Simulation summary

According to SOGGA11, Hf<sub>3</sub>SnS<sub>8</sub> (P2) has an electron effective mass of 0.70 m_e.

At the MS0 level, InGaAl₂Sb₄ (No. 111) shows an electron effective mass of 0.13 m_e.

At the HSE level, CsTlLi<sub>2</sub>Sn<sub>2</sub>S<sub>4</sub> (Cm) (remark: doubtful: it relaxed to a cell whose proportions differ from the given one's by over 8%) shows an electron effective mass of 0.42 m_e.

According to r²SCAN, Sr<sub>4</sub>NBiO (I4mm) has an electron effective mass of 0.14 m_e.